We ran r²SCAN on the point defect Pb(Sn) in stannite Cu2HgSnSe4 (sublattice concentration 1/5) and found that its computed gap between filled and empty levels is 0.000 eV.
We ran r2SCAN+SOC on Pd substituting for Pt in Pt2Sn in I4/mmm (1 in 16) and found that its density of states within about 0.4 eV of the Fermi level is 0.350 states/eV per atom.
When Cr6FeCoB4 in Amm2 is calculated with MACE-MPA-0 (machine-learned potential), the transverse speed of sound in a polycrystal is 4.614 km/s and the elastic Debye temperature is 727.3 K.
We ran r2SCAN+rVV10 on MnPt5 in C2/m (remark: not the ground state) and found that its density of states within about 0.4 eV of the Fermi level is 0.968 states/eV per atom, its spin polarisation near the Fermi level is 16.27 % and its largest spin moment on one atom is 4.154 μB.
We ran MACE-MPA-0 (machine-learned potential) on the point defect O(N) in Zr4GaPN2 in P-6m2 (sublattice concentration 1/8) and found that its substitution energy is -1.31 eV.
We ran PET-MAD-S 1.6 (machine-learned potential) on MgIr4 in I4/m and found that its elastic constant C44 is 164.9 GPa, its Poisson's ratio (Hill average) is 0.221, its longitudinal speed of sound in a polycrystal is 4.612 km/s, its transverse speed of sound in a polycrystal is 2.760 km/s and its elastic Debye temperature is 374.0 K.
We ran M05 on Mg3Y2Si3N8 in Pm and found that its computed widest gap near the Fermi level is 3.523 eV and its computed gap between filled and empty levels is 3.523 eV.
When In2Al2P3As in Cm is calculated with HSE06, the computed band gap is 1.61 eV.
When the (010) TlGaO2 surface in Ima2 (film thickness 8.0 Å) is calculated with HISS, the ionization energy is 5.13 eV.
When the (100) Na2CdSnS4 surface in I-4 (film thickness 12.9 Å) is calculated with r²SCAN, the electron affinity is 3.84 eV.
When the point defect Hf(Ti) (site 1 of 3) in Ti4Ni3 in R-3 (sublattice concentration 1/16) is calculated with HSE12, the density of states within about 0.4 eV of the Fermi level is 0.605 states/eV per atom.
We ran rev-vdW-DF2+SOC on the point defect S(i) (q = 0) in CeCuOS in P4/nmm (32-atom simulation cell) and found that its density of states within about 0.4 eV of the Fermi level is 1.426 states/eV per atom, its net spin moment of the cell is 5.373 μB, its largest spin moment on one atom is 0.688 μB and its largest orbital moment on one atom, in size is 0.813 μB.
When the point defect V(Al) (q = 0) (site 1 of 3) in Y2AgAl8 in P4/mmm (33-atom simulation cell) is calculated with PBEsol, the density of states within about 0.4 eV of the Fermi level is 0.346 states/eV per atom.
We ran mTASK on Ti4IrAu in P4/mmm and found that its density of states within about 0.2 eV of the Fermi level is 0.386 states/eV per atom.
We ran HISS on the (11-20) Cd3Hg2S2Te3 surface in R3m (film thickness 4.4 Å) and found that its ionization energy is 6.12 eV.
When Zr10Ga3Bi3 in P-62m is calculated with r²SCAN, the lattice constant a is 8.403 Å and the lattice constant c is 5.763 Å.
When TiPdIn in P-62m is calculated with SevenNet-l3i5 (machine-learned potential), the volume is 17.8 Å³/atom.
We ran r²SCAN on the point defect Rh(Ir) in CaIrO3 in P6_322 (sublattice concentration 1/6) and found that its substitution energy is -0.54 eV.
We ran PBEsol on the point defect H(i) (q = 0) in Mn2Zn5Ga in Pbam (32-atom cell, μ_i = μ_i(pure element)) and found that its defect formation energy is 0.42 eV.
We ran PBEsol on the point defect Zr(Ga) in Cr2GaC MAX phase in P6_3/mmc (sublattice concentration 1/8) and found that its substitution energy is -0.10 eV.
We ran r²SCAN on the (110) RuIrCuAl surface in P4mm (film thickness 8.1 Å) and found that its density of states within about 0.2 eV of the Fermi level is 0.747 states/eV per atom.
When the (100) ordered Hf0.5Ti0.5N surface in C2/m (film thickness 9.3 Å) is calculated with r²SCAN, the work function is 3.44 eV.
When Ge substituting for Ga in MgGa2SnAs4 in I-42m (1 in 8) is calculated with AM05 (remark: doubtful: it includes the strain energy of another functional's geometry), the substitution energy is 1.08 eV.
When Ti2Sn in I4/mmm is calculated with vdW-DF2, the computed band gap is 0.00 eV.
When the (10-11) μ-Ta6Co7 surface (film thickness 8.2 Å) is calculated with MACE-MPA-0 (machine-learned potential), the surface energy is 2.77 J/m2.
When a sheet of Hf3S5Te in P31m (2 layers) is calculated with r²SCAN (remark: doubtful), the ionization energy is 6.10 eV.
We ran r2SCAN+SOC on the (11-20) TiTaZnC surface in R3m (film thickness 9.2 Å) (remark: doubtful: it includes the strain energy of another functional's geometry) and found that its surface energy is 2.32 J/m2.
When the point defect Au(Ni) (q = 0) in Ni2AuAgSn4 in C2/m (32-atom cell, μ_i = μ_i(pure element)) is calculated with HSE06 (remark: doubtful: it includes the strain energy of another functional's geometry), the defect formation energy is 0.46 eV.
We ran r²SCAN on Ag substituting for Au (14-fold site) in Ca3ScAu4 in P4/mmm (1 in 16) and found that its density of states within about 0.4 eV of the Fermi level is 0.575 states/eV per atom.
When the point defect V(N) (q = 0) in ZnPbTi4N2 in P-6m2 (32-atom cell, μ_i = μ_i(pure element)) is calculated with r2SCAN+rVV10, the defect formation energy is 4.78 eV.
We ran HISS on the (110) Al2SiTe surface in I-42d (film thickness 10.5 Å) and found that its ionization energy is 5.56 eV.
When the (010) Pd2In surface in Pnma (film thickness 8.4 Å) is calculated with r2SCAN+SOC, the density of states within about 0.2 eV of the Fermi level is 0.411 states/eV per atom.